First-principles data

| Formula | System | Functional | Remark | Backward barrier from the surface-bound products [eV] |
|---|---|---|---|---|
| α-cristobalite SiO2(101) with 4.9 single silanols per nm² | etch step (*O)3Si(NH2) + HCl(g) → (*O)3SiCl + NH3(g) (HCl replacing NH2), 1.63 nm² cell | rev-vdW-DF2//r2SCAN+rVV10 | r2SCAN+rVV10 missed its lab check on barriers; a higher saddle may lie on the way; the saddle covers only a later part of the step; the saddle covers only part of the step | 0.34 |